With HSE06 hybrid DFT, we obtain for neutral Al_{Ir} in Al3RhIr2Zr3 (P31m, trigonal) (calculated in a cell of 27 atoms) a density of states within about 0.4 eV of the Fermi level of 0.406 states/eV per atom.
Calculations on a Zn2AgY3(101) slab (P4/mmm, tetragonal) (13.4 Å thick film) with HSE06 hybrid DFT yield a work function of 3.4 eV.
With HSE06 hybrid DFT, we obtain for Y_{Ba} in SrBa2S3 (P-3m1, trigonal) (substitution level 1/18) a computed widest gap near the Fermi level of 3.083 eV and a computed gap between filled and empty levels of 0.000 eV.
Calculations on neutral Vac_{Hf} (17-fold site) in Hf5Ge3N (P63/mcm, hexagonal) (calculated in a cell of 36 atoms) with r2SCAN meta-GGA yield a largest shift of a host atom of 0.135 Å.
Calculations on Mg8SiSn3 (Pm-3m, cubic) with HISS yield a computed band gap of 0.5 eV.
With GW (G0W0 from r2SCAN), we obtain for IrN2 (P21/c) a computed widest gap near the Fermi level of 0.870 eV and a computed gap between filled and empty levels of 0.870 eV.
With GGA-PBEsol, we obtain for Al3GaIn4N8 (Pm, monoclinic) a computed widest gap near the Fermi level of 0.927 eV and a computed gap between filled and empty levels of 0.927 eV.
With PET-OMAD-S (machine-learned potential), we obtain for In_{Sn} in Hg3SnS4 (I-42m, tetragonal) (substitution level 1/4) a substitution energy of -0.7 eV.